First-principles data

cubic Ir (Fm-3m), (111) cleavage through a layer of substitutional Fe on Ir sites, iron sheet concentration 3.91/nm², equivalent to 1 in every 4 primitive planar cells, neutral supercell, to be split at an interlayer distance of 2.22 Å, Fe in the still intact crystal; DFT (r2SCAN); Bader charge on Fe: 0.95 e; shortest Fe-Ir interatomic distance: 2.702 angstrom; local magnetic moment on Fe: 3.36 μB; expansion perpendicular to the sheet: -0.01 angstrom